According to PET-OMat-S (machine-learned potential), NaLiSe (F-43m) has an energy relative to the composition-weighted average of Li2Se and Na2Se in their Fm-3m forms of 62.66 meV per atom.